DFT results

| Formula | Symmetry | Case | Functional | Mean NN distance [angstrom] | Slab thickness between the outermost nuclei [angstrom] | Minimum interatomic distance [angstrom] |
|---|---|---|---|---|---|---|
| V2CGe(11-20) slab | R3m, rhombohedral | 4.4 Å thick film | r2SCAN | 2.072 | 3.127 | 1.883 |